Computed values

Q: What does r2SCAN give for the Nb4Sn3(101) surface in I4/mmm (10.6 Å film)?
A: The avg. NN distance rNN is 2.814 angstrom, the vertical distance between the film's topmost and bottommost nuclei is 9.710 angstrom and the minimum atomic pair distance r_min is 2.665 angstrom.

Task: estimate the r2SCAN result for the beta-Sb2O3(001) surface (5.4 Å film).
Answer: avg. NN distance rNN 1.981 angstrom, vertical distance between the film's topmost and bottommost nuclei 4.692 angstrom and minimum atomic pair distance r_min 1.969 angstrom